formula & case & theory & remark & result \\
\hline
F_i in amorphous InGaZnO4 & at a site where it rests at charge -1 as a fluoride ion, with F bonded to Ga at 2.02 Å, In at 2.22 Å, Zn at 2.29 Å, Fermi level at the conduction band minimum, against ½F2 & HISS & a learned potential made the glass; not checked against measurements; one site in one model & formation energy (charge -1) -3.28 eV \\
Si(CH3)2(OC(CF3)(CHC(CF3)(O))) on Ru(0001) & - & RPBE//rev-vdW-DF2 & the same calculation in rev-vdW-DF2 missed its lab check & formation energy (against CH4(g), SiH4(g), H2O(g), HF(g) and H2(g)) 11.43 eV \\
adsorbed CH3CC on Al-terminated Al3Ta(110) & - & r²SCAN+rVV10//rev-vdW-DF2 & the same calculation in rev-vdW-DF2 missed its lab check & formation energy (against CH4(g) and H2(g)) 4.14 eV \\
nitrogen substituting for oxygen in amorphous indium zinc oxide with In:Zn = 2:1 & mean over 6 sites with 4 In around the defect's anion, Fermi level at the conduction band minimum, against ½N2 and ½O2 & HSE06 & a learned potential made the glass; not checked against measurements, and a related check on crystals missed & formation energy (charge -1) 4.47 eV \\
oxygen interstitial (O_i) in amorphous Ga-Zn oxide with Ga:Zn = 1:2 & at a site where it rests at charge 0 as a peroxide ion, with O bonded to Zn at 1.92 Å, Zn at 2.08 Å, and O bonded to Ga at 1.88 Å, Zn at 2.03 Å, Fermi level at the conduction band minimum, against ½O2 & HSE06 & a learned potential made the glass; not checked against measurements, and a related check on crystals missed; one site in one model; includes a lasting rearrangement of the glass & formation energy (charge -2) -1.79 eV \\
Mo(321) with adsorbed MoO2(CH3)I & - & optB88-vdW//rev-vdW-DF2 & the same calculation in rev-vdW-DF2 missed its lab check; some starts fell apart, so it may be short-lived & formation energy (against Mo(s), CH4(g), HI(g), H2O(g) and H2(g)) -5.43 eV \\
Co(CO)2(NO) adsorbed on Al/Co-terminated CoAl(110) & - & RPBE//rev-vdW-DF2 & the same calculation in rev-vdW-DF2 missed its lab check & formation energy (against Co(s), CH4(g), H2O(g), NH3(g) and H2(g)) 4.97 eV \\
O_i in amorphous In2O3 & at a site where it rests at charge 0 as a peroxide ion, with O bonded to In at 2.13 Å, In at 2.32 Å, and O bonded to In at 2.18 Å, In at 2.20 Å, In at 2.47 Å, Fermi level at the conduction band minimum, against ½O2 & HISS & a learned potential made the glass; not checked against measurements, and a related check on crystals missed; a single hole may be bound too weakly; one site in one model & formation energy (charge -1) -0.51 eV \\
Rh(111) with adsorbed CCHCHCHCO & - & optB88-vdW//rev-vdW-DF2 & the same calculation in rev-vdW-DF2 missed its lab check & formation energy (against CH4(g), H2O(g) and H2(g)) 5.11 eV \\
CHCHCH(ads) on Si-terminated MoSi2(112), tetragonal phase & - & rev-vdW-DF2 & this method missed its lab check & formation energy (against CH4(g) and H2(g)) 3.19 eV \\
CHNH on (131)-oriented C54 TiSi2 with a mixed Si/Ti terminating layer (crystal axes chosen so that a < b < c) & - & optB88-vdW//rev-vdW-DF2 & the same calculation in rev-vdW-DF2 missed its lab check & formation energy (against CH4(g), NH3(g) and H2(g)) 0.51 eV \\
Ti(HN(CH3)2)(N(CH3)2)2Cp(NH) adsorbed on N/Ti-terminated TiN(100) & - & rev-vdW-DF2 & this method missed its lab check & formation energy (against Ti(s), CH4(g), NH3(g) and H2(g)) 6.89 eV \\
Co(CH3NC(CH2)NCH3) adsorbed on Si-terminated CoSi2(111) & - & rev-vdW-DF2 & this method missed its lab check & formation energy (against Co(s), CH4(g), NH3(g) and H2(g)) 3.65 eV \\
CH2CC adsorbed on Cu(111) & - & RPBE//rev-vdW-DF2 & the same calculation in rev-vdW-DF2 missed its lab check & formation energy (against CH4(g) and H2(g)) 6.01 eV \\
W(110) with adsorbed SiH3 & - & optB88-vdW//rev-vdW-DF2 & the same calculation in rev-vdW-DF2 missed its lab check & formation energy (against SiH4(g) and H2(g)) -2.13 eV \\
SiH2F on Ni/Si-terminated NiSi(111) & - & r²SCAN+rVV10//rev-vdW-DF2 & the same calculation in rev-vdW-DF2 missed its lab check & formation energy (against HF(g), SiH4(g) and H2(g)) -2.12 eV \\
CH2N adsorbed at the Si-terminated (011) face of MnP-structured RhSi, with axes b < a < c & - & RPBE//rev-vdW-DF2 & the same calculation in rev-vdW-DF2 missed its lab check & formation energy (against CH4(g), NH3(g) and H2(g)) 2.02 eV \\
P2 on Al/Ir-terminated IrAl(110) & - & rev-vdW-DF2 & this method missed its lab check; an adsorbate's atoms are at most weakly bonded to each other & formation energy (against PH3(g) and H2(g)) -2.64 eV \\
nitrogen-on-oxygen substitutional defect in amorphous indium-gallium-zinc oxide (In:Ga:Zn molar ratio of 1:1:2) & at an O site originally bonded to Zn at 1.97 Å, In at 2.12 Å, In at 2.17 Å, In at 2.30 Å, Fermi level at the conduction band minimum, against ½N2 and ½O2 & HISS & a learned potential made the glass; not checked against measurements, and a related check on crystals missed; one site in one model & formation energy (charge +1) 6.25 eV; formation energy (charge -1) 3.47 eV \\
CHCHCHC on Al/Rh-terminated RhAl(110) & - & optB88-vdW//rev-vdW-DF2 & the same calculation in rev-vdW-DF2 missed its lab check & formation energy (against CH4(g) and H2(g)) 5.32 eV \\
atomic H adsorbed on Ir(111) precovered with 5.8 CO per nm² & 1.03 nm² cell & optB88-vdW//rev-vdW-DF2 & the same calculation in rev-vdW-DF2 missed its lab check on clean surfaces & formation energy (against H2(g)) -0.38 eV; change in adsorption energy from the clean surface (positive if weaker) 0.09 eV \\
vacant O site near the boundary between non-crystalline Al2O3 and non-crystalline SiO2 & 0.1 Å into the amorphous SiO2 from interface 2, at a site bonded to 1 Al + 1 Si, Fermi level at the VBM of amorphous Al2O3, against O2 molecules & HSE06 & one site in one model; a nearby site is lower; a lower state of another sort isn't counted; includes a wider rearrangement of the stack; not converged with the cell's size; not checked against measurements & formation energy (charge +2) 1.86 eV \\
NbCp adsorbed on Si-terminated NbSi2(10-12) & - & rev-vdW-DF2 & this method missed its lab check & formation energy (against Nb(s), CH4(g) and H2(g)) 3.27 eV \\
cyclo[CH(SiI2)CHCHCHCH]* on Si-terminated TaSi2(10-12) & - & r²SCAN+rVV10//rev-vdW-DF2 & the same calculation in rev-vdW-DF2 missed its lab check; some starts fell apart, so it may be short-lived & formation energy (against HI(g), SiH4(g), CH4(g) and H2(g)) 3.01 eV \\